First-principles data

Task: estimate the HSE06 hybrid DFT result for MgZn6S6Se (R3m) (at 1 GPa).
Answer: mean atomic volume 20.5 A^3/atom